Al$_{7}$BN$_{8}$ (Cm), niobium dopant on an aluminum site (Nb$_{\mathrm{Al}}$), ordered alloy, Wyckoff position 4b, coordinated by 4 N at an average distance of 1.90 Å / DD-RSH-CAM / nearest-neighbour Nb–N distance, charge state +2 1.84 Å / Nb dopant offset from the lattice site at q = +2 0.12 Å / nearest-neighbour Nb–N distance, charge state +1 1.97 Å / Nb dopant offset from the lattice site at q = +1 0.13 Å / nearest-neighbour Nb–N distance, charge state 0 2.00 Å / Nb dopant offset from the lattice site at q = 0 0.22 Å